Computed values

compound  symmetry  functional  average DOS within approximately ±0.4 eV of the Fermi level [states/eV per atom]
W$_3$CoNiAl$_3$  P-62c, #190  SOGGA  0.779